Simulation summary

Compound, System, Theory, Remark, Intensity-weighted ⟨ν̃_harm⟩ [cm⁻¹], Harmonic wavenumber after deuteration (H → D) [cm⁻¹]
α-cristobalite SiO2(101) with 4.9 single silanols per nm², "band of the Si-O stretch of OH bonded to Si (mixed with the bend of OH bonded to Si; motion of the slab's own bonds; the higher in wavenumber of 2 such; 2 modes per cell) at the reacting site after the step O-H* + SiMe3(OMe) → O-SiMe2(OMe)* + CH4, 1.6 nm² cell", r2SCAN+rVV10, such values missed their lab check in r2SCAN+rVV10; the product may have lower forms, 981, 949